First-principles data

WC gives cubic perovskite barium metastannate (remark: doubtful) a hole mass (harmonic mean over directions) of 0.960 m_e.